First-principles data

Crystal, Space group, Theory, Remark, Formation energy [eV per atom]
monoclinic Ta₄Os₃Ru, C2, rMS-RPBEl, doubtful: it includes the strain energy of another functional's geometry, -0.2
triclinic Cu₃AgBi₂O₈, P1̄, DFT-PBEsol, -, -0.8
AgCu8, R-3, SG4, doubtful: it includes the strain energy of another functional's geometry, 0.0
tetragonal sodium tetrathiotantalate, I4̄2m, DFT-r2SCAN, -, -1.3
ZrNbRuC, P-6m2, r²SCAN+SOC, doubtful: it includes the strain energy of another functional's geometry, -0.5
monoclinic GaAl₃As₂Sb₂, Cm, DFT-r2SCAN, -, -0.4
orthorhombic Cs₂PbBrI₃, Immm, DFT-HSE06, -, -1.4
hexagonal LaCu₃, P6₃/mmc, PET-OMat-S (machine-learned potential), -, -0.1
monoclinic Ba₃La₃AsP₂Se₃, Cm, DFT-PBEsol, -, -1.7
rhombohedral Ta₅WTiC₇, R3m, vdW-DF-C09, doubtful: it includes the strain energy of another functional's geometry, -0.7
ZrCoPt2, I4/mmm, AM05, doubtful: it includes the strain energy of another functional's geometry, -0.7
MnFeCu4Ga6, I4/mmm, DFT-HSE06, doubtful: it includes the strain energy of another functional's geometry, 0.1
rhombohedral Co₃Cu₄, R3̄m, DFT-PBEsol, -, 0.1
Bi2In3SbTe9, Cm, PET-MAD-S 1.6 (machine-learned potential), doubtful: it includes the strain energy of another functional's geometry, -0.3
trigonal Ca₂Au₆Sb, P3̄m1, DFT-PBEsol, -, -0.5
tetragonal ScTiSi, P4/nmm, DFT-PBEsol, -, -0.7